First-principles data

Compound, Symmetry, Theory, Result
NaSiBO4, P21/c, r2SCAN, calculated least direct gap 5.91 eV
Ge2O6Ti, P4_2/mnm, HSE06, calculated least direct gap 3.28 eV
Mg5O6Zn, C2/m, HSE06, calculated least direct gap 5.94 eV
Bi2O5V, I4mm, HSE06, calculated least direct gap 3.06 eV
BaSb2Te4, Pnma, HSE06, calculated least direct gap 0.83 eV; calculated band gap with spin-orbit coupling 0.55 eV
Ac2O4Zn, P4_2/ncm, HSE06, calculated least direct gap 2.83 eV; calculated band gap with spin-orbit coupling 2.86 eV
thorite (O4SiTh), -, HSE06, calculated least direct gap 7.00 eV; calculated band gap with spin-orbit coupling 6.92 eV
Br9Cu2H4Li2Mg2P, P1, HSE06, calculated least direct gap 3.81 eV